rhombohedral GaP in R-3m, (10-10) plane strained biaxially by -2.4%, remaining dimensions unchanged by PBE -> wavenumber of the lowest-lying optical phonon at the Brillouin zone centre (negative if imaginary) 66.01 cm^-1
rhombohedral CdSnO<sub>3</sub> in R3m by MACE-MPA-0 (machine-learned potential) -> wavenumber of the lowest-lying optical phonon at the Brillouin zone centre (negative if imaginary) 93.10 cm^-1
tetragonal SrTiO3 in I4/mcm, -1.5% biaxial strain in the (001) plane by PBEsol -> wavenumber of the lowest-lying optical phonon at the Brillouin zone centre (negative if imaginary) -119.8 cm^-1, mean electronic dielectric constant ε<sub>∞</sub> 6.353, orientationally averaged refractive index in the long-wavelength limit 2.521, n<sub>e</sub> − n<sub>o</sub> -0.015 [observed: unstrained SrTiO3 (Pm-3m): electronic permittivity = 6.2 (from n squared); unstrained SrTiO3 (phase not stated): refractive index = 2.38 (4.2 to 300 K), size of the birefringence = 0.001 (single crystal, 99% 18O-substituted, ferroelectric, approximate low-temperature maximum, zero field, rotating analyzer)]
rhombohedral ordered In<sub>0.8</sub>Al<sub>0.2</sub>N in R-3m by MACE-MPA-0 (machine-learned potential) -> wavenumber of the lowest-lying optical phonon at the Brillouin zone centre (negative if imaginary) 72.44 cm^-1